Compound & Symmetry & System & Theory & Remark & Result \\
\hline
BaAl2Sb2O7 & R32 & - & diffusion Monte Carlo on cohesion (with LDA's fixed nodes) & - & cohesive energy by diffusion Monte Carlo 5.41 eV per atom \\
Ni$_3$Pt$_4$ & I4/mmm, No. 139 & compare: mixture & RPBE against the same mixture relaxed again & - & energy in RPBE above the mixture of its competing phases 0.0 meV per atom \\
Co$_2$RhSb$_3$ & P6$_3$/mcm, No. 193 & - & r2SCAN+rVV10 & - & formation energy -0.19 eV/atom \\
Fe2PdS4 & Pmn21 & - & r2SCAN+rVV10 & - & calculated band gap 0.00 eV \\
epsilon-Ni$_3$N & - & - & r2SCAN meta-GGA & - & magnetic moment 0.00 μB/atom \\
RuO(NO$_3$)$_2$ & Cmcm, No. 63 & - & r2SCAN+rVV10 & - & volume 12.0 Å³/atom \\
Ba$_6$Bi$_2$O$_{11}$(1$\bar{2}$2) surface & P1, No. 1 & - & r2SCAN meta-GGA & may be polar & surface energy 0.85 J/m2 \\
Li$_5$N & Pmma, No. 51 & - & r2SCAN meta-GGA & - & formation energy -0.29 eV/atom \\
NbMo$_2$N$_3$ & Pmn2$_1$, No. 31 & - & r2SCAN meta-GGA & - & bulk modulus 340 GPa \\
CrNb$_{15}$O$_{13}$ & P4/nmm, No. 129 & - & r2SCAN meta-GGA & - & bulk modulus 246 GPa \\
AuGaTe$_2$(105) surface & I$\bar{4}$2m, No. 121 & - & r2SCAN meta-GGA & - & surface energy 0.18 J/m2 \\
Ta12CrAl5C6 & P-62m & - & DFT (PBEsol) & - & bulk modulus 206 GPa \\